amorphous Ga2O3, Ga atom (bonded to 5 O; 2.65 Å from the defect) at interstitial H (charge +1; as a hydroxyl; nearest metals Ga at 2.4 Å, Ga at 2.5 Å, Ga at 2.6 Å, Ga at 2.6 Å and Ga at 2.7 Å) | HSE06 on r2SCAN geometries (remark: such values missed their lab check; a learned potential made the glass) | ⁷¹Ga quadrupolar coupling constant C_Q -16.2 MHz
amorphous InGaZnO4, Ga atom (bonded to 4 O; 3.71 Å from the defect) at an O vacancy holding two H (charge +2; as one H on metal and a hydroxyl; the missing O was bonded to 2 Ga and 1 Zn; nearest metals Ga at 1.8 Å, Ga at 1.9 Å, Zn at 2.5 Å, Zn at 3.9 Å and Ga at 3.9 Å) | HSE06 on r2SCAN geometries (remark: such values missed their lab check; a learned potential made the glass; the sign means little, as η is near 1) | ⁷¹Ga quadrupolar coupling constant C_Q 13.3 MHz
amorphous indium gallium zinc oxide with an atomic ratio of In:Ga:Zn = 1:3:2, Ga atom (bonded to 4 O and 1 H; to 4 O without the defect; 1.80 Å from the defect) at interstitial H (charge -1; as H on metal; nearest metals Zn at 1.6 Å, Ga at 1.8 Å, Zn at 2.8 Å, Zn at 2.9 Å and Ga at 2.9 Å) | HSE06 on r2SCAN geometries (remark: such values missed their lab check; a learned potential made the glass; usually not the lowest form at this charge) | ⁷¹Ga quadrupolar coupling constant C_Q -13.9 MHz
amorphous Ga-Zn mixed oxide with a molar Ga-to-Zn ratio of 1:1, Ga atom (neighbours O at 1.84, 1.86, 1.89 and 1.97 Å; nearest metal Zn at 3.02 Å; 2.04 Å from the defect) at an O vacancy (charge +2; the missing O was bonded to 2 Ga and 1 Zn; nearest metals Ga at 1.9 Å, Ga at 2.0 Å, Zn at 2.2 Å, Zn at 3.1 Å and Ga at 3.2 Å) | LAK on r2SCAN geometries (remark: such values missed their lab check; a learned potential made the glass) | ⁷¹Ga quadrupolar coupling constant C_Q 33.1 MHz | η (EFG) 0.29
amorphous Ga-Zn mixed oxide with a molar Ga-to-Zn ratio of 5:1, Ga atom (bonded to 4 O at 1.80 to 1.89 Å) (the higher in coupling of 2 such), defect-free, quenched sample 2 | HSE06 on r2SCAN geometries (remark: such values missed their lab check; a learned potential made the glass) | ⁷¹Ga quadrupolar coupling constant C_Q -15.6 MHz
amorphous In-Ga-Zn oxide (In:Ga:Zn = 2:1:1), Ga atom (bonded to 5 O; 3.94 Å from the defect) at an O vacancy (charge 0; the missing O was bonded to 3 In and 1 Zn; nearest metals Zn at 1.8 Å, In at 1.9 Å, In at 2.1 Å, In at 2.2 Å and In at 3.6 Å) | HSE06 on r2SCAN geometries (remark: such values missed their lab check; a learned potential made the glass; includes a lasting rearrangement of the glass) | ⁷¹Ga quadrupolar coupling constant C_Q 12.6 MHz
amorphous In-Ga mixed oxide with a molar In-to-Ga ratio of 1:1, Ga atom (bonded to 5 O at 1.83 to 2.22 Å), defect-free, quenched sample 2 | LAK on r2SCAN geometries (remark: such values missed their lab check; a learned potential made the glass) | ⁷¹Ga quadrupolar coupling constant C_Q 15.5 MHz
amorphous In-Ga-Zn oxide (In:Ga:Zn = 5:1:3), Ga atom (bonded to 4 O; 3.13 Å from the defect) at an O vacancy holding one H (charge +1; as H on metal; the missing O was bonded to 2 In and 2 Zn; nearest metals Zn at 1.7 Å, In at 2.5 Å, In at 2.7 Å, Zn at 2.8 Å and Ga at 3.1 Å) | HSE06 on r2SCAN geometries (remark: such values missed their lab check; a learned potential made the glass; includes a lasting rearrangement of the glass) | ⁷¹Ga quadrupolar coupling constant C_Q 12.2 MHz